Computed values

The band of the Si-H stretch of SiH bonded to Si (one mode per cell) at the reacting site after the step Si2H5* → SiH* + SiH4(g) (at two bonded surface atoms (Si-Si2H5 and Si-H)) on Si(110) covered with hydrogen except at the reacting site (1.3 nm² per periodic cell) was studied in GGA-PBEsol (remark: the product may have lower forms), where its mean length of the stretching bonds equals 1.528 Å.
Within r2SCAN+rVV10, the band of the antisymmetric Si-O stretch of O bonded to two Si (one mode per cell) at the reacting site before the step O-SiH2I* + H2O → O-SiH2(OH)* + HI (earlier: SiH2I2 binds at O-H and loses I as HI) on α-cristobalite SiO2(101) with 4.9 single silanols per nm² (1.6 nm² cell) is found to have a mean length of the stretching bonds of 1.611 Å and a Cartesian force constant between the bond's two atoms (along the bond) of 28.0 eV/Å².